DFT results

Formula & Space group & System & observed & Functional & Remark & Result \\
\hline
WTiMo2Te8 & P3m1 & neutral Ti-on-Mo antisite (site 1 of 2), 36-atom cell & - & rev-vdW-DF2 & - & average outward displacement of the defect's nearest neighbors 0.017 angstrom; largest displacement of a host atom 0.068 angstrom \\
Mg4S3Te & P3m1 & (11-20) surface, 8.3 Å film & - & DFT (PBEsol) & - & ionization potential 5.7 eV \\
GaSbSe2Te & R3m & sheet, 1 layer & - & PBE+D3 & doubtful: the gap is so narrow that the bands may be crossed or inverted & computed energy band gap 0.1 eV \\
Nb2Cr2CN & P21/m & (010) surface, 9.1 Å film & - & r2SCAN+rVV10 & doubtful: a missing or small moment may come from starting with too little spin, or none & DOS near E$_F$ (about ±0.2 eV) 0.628 states/eV per atom \\
InP & - & (110) slab, 4.2 Å film & bulk InP (zinc blende, F-43m): band gap = 1.34 eV (300 K) & DFT (PBEsol) & - & computed minimum direct energy gap 1.836 eV \\
Si$_2$CGe & P3m1 & (11$\bar{2}$0) slab, 10.4 Å film & - & DFT (PBE) & - & computed energy band gap 0.0 eV \\
TaAsP & C2/m & (010) surface, 5.0 Å film & - & DFT (PBEsol) & - & DOS near E$_F$ (about ±0.2 eV) 0.689 states/eV per atom \\
PbBr$_2$ & Cmce & atomically thin sheet, 2 layers & - & DFT-LDA & - & ionization potential 7.0 eV \\
ScGa$_3$O$_6$ & R$\bar{3}$ & - & - & r2SCAN meta-GGA & doubtful & hole eff. mass (directional harmonic avg.) 2.250 mₑ \\
PbSnSSe & R3m & (11$\bar{2}$0) slab, 8.4 Å film & - & DFT-LDA & doubtful: it includes the strain energy of another functional's geometry & surface energy 0.4 J m-2 \\
MgCdSe2 & P3m1 & neutral Mg vacancy, 36-atom cell & - & HSE06 hybrid DFT & - & computed largest energy gap near the Fermi level 1.929 eV; computed electronic gap between occupied and empty levels 0.243 eV; largest local spin magnetic moment μ$_{spin}$ 0.248 μB \\
GaAs & R-3m & (0001) surface, 6.7 Å film & GaAs (F-43m): electron affinity = 4.07 eV (p-type) & PBE0@PBE & - & E$_{vac}$ − E$_{CBM}$ 3.2 eV \\
CdHgTe2 & Pmc21 & (110) surface, 11.9 Å film & - & SevenNet-0 (machine-learned potential) & - & surface energy 0.1 J m-2 \\
Sc$_3$Hf$_2$ZrFeTe$_2$ & Amm2 & - & - & DFT (PBEsol) & doubtful: it includes the strain energy of another functional's geometry & ΔE$_f$ -0.6 eV/atom \\
HfRhGa & P$\bar{6}$2m & - & a = 7.237, c = 3.296 Å (Fe2P type) & DFT (PBE) & - & lattice constant a 7.319 angstrom; unit-cell edge length c 3.277 angstrom; D$_{calc}$ 11.51 g/cm³; ⟨d$_{NN}$⟩ 2.680 angstrom; shortest interatomic distance 2.597 angstrom \\
ZnSnSb$_2$ & P$\bar{4}$m2 & (001) slab, 9.4 Å film & - & PBE+D3(BJ) & doubtful & DOS near E$_F$ (about ±0.2 eV) 0.193 states/eV per atom \\
GaAl$_2$P$_2$As & P3m1 & Pb incorporated on the Al sublattice (next to 3 As and 1 P), 1 in 8 & - & DFT (PBEsol) & - & energy of substitution 2.4 eV \\
RhRu$_2$ & P$\bar{3}$m1 & (0001) slab, 13.2 Å film & - & DFT-LDA & - & WF 5.4 eV \\
Al7Ga2P3As6 & Cm & - & - & DFT (PBEsol) & - & mean bond length at the Ga site for 4-fold coordination 2.417 angstrom; mean bond length at the Al site for 4-fold coordination 2.430 angstrom \\
zinc-blende AlP & F-43m & (110) surface, 3.9 Å film & - & revPBE+D3(BJ) & - & E$_{vac}$ − E$_{CBM}$ 3.6 eV \\
CdMgZn$_2$O$_4$ & Amm2 & - & - & DFT (PBE) & doubtful: it includes the strain energy of another functional's geometry & energy relative to the composition-weighted average of CdZn$_3$O$_4$ and CdMg$_3$O$_4$ in their Amm2 forms -2.492 meV atom⁻¹ \\
ScTaO$_4$ & Cmmm & (100) slab, 10.0 Å film & - & DFT (PBEsol) & - & surface energy 2.2 J m-2 \\
AuInSeTe & R3m & Cd substituting for In, 1 in 7 & - & DFT (PBE) & doubtful & DOS near E$_F$ (about ±0.4 eV) 0.235 states/eV per atom \\
C54 TiGe2 & Fddd & (010) surface, 10.7 Å film & - & SCAN & - & WF 4.7 eV \\